First-principles data

Formula	Symmetry	Functional	Mean atomic volume [Å³ per atom]
LiAgO2	P4/mbm, tetragonal	r²SCAN	11
zinc-blende BeSe	F-43m, cubic	r²SCAN	17
RbYNi4As4	P4/nmm, tetragonal	r²SCAN	19
ScPdSi	Pnma, orthorhombic	r²SCAN	17
SrScF5	C2/c, monoclinic	r²SCAN	12
BaSbS3	P21/c, monoclinic	r2SCAN+rVV10	28
AlB2-type BaGa2	-	PBE	29
SrPtP	P213	r²SCAN	22